Ca3Co(SeO3)4 (I41/a) | r2SCAN+U | formation energy: -1.9 eV/atom
hexagonal TiMoN₂ (P6₃/mmc) | r2SCAN | formation energy: -1.1 eV/atom
Al2P2SeS7 (P-4) | HSE06+D3 | formation energy: -0.6 eV/atom
trigonal KNaCaO₂ (P-3m1) | r2SCAN+rVV10 | formation energy: -2.0 eV/atom
monoclinic LiVO₃ (P2₁/c) | r2SCANh | formation energy: -2.5 eV/atom
orthorhombic BaCO₃·H₂O (Ama2) | r2SCAN+rVV10 | formation energy: -1.9 eV/atom
triclinic NaGeSi₁₂C₁₂H₉ (P1) | HSEsol | formation energy: -0.2 eV/atom
tetragonal CsTaSb₂ (I4/mcm) | r2SCAN+rVV10 | formation energy: 0.1 eV/atom
monoclinic Y₂Te₃ (C2/m) | r2SCAN+D4 | formation energy: -1.6 eV/atom
triclinic Ba₁₂Sr₄Ca₇Mo₈O₄₅(BO₃) (P1) | HSE06 | formation energy: -2.7 eV/atom
rhombohedral Sc₅Ti₄N₇ (R-3m) | r2SCAN | formation energy: -1.9 eV/atom
Rb7Sc6O12 (P-62m), no spin | r2SCAN+rVV10 | formation energy: -2.8 eV/atom
orthorhombic CsPrTeBr₂ (Cmcm) | r2SCAN+rVV10 | formation energy: -1.9 eV/atom
NbPt (Pmma) | r2SCAN | formation energy: -0.7 eV/atom
tetragonal Cs₂Rh₂Cu₄As₅ (I4/mmm) | r2SCAN | formation energy: -0.4 eV/atom
hexagonal Mo₅N₉ (P-6m2) | r2SCAN | formation energy: -0.4 eV/atom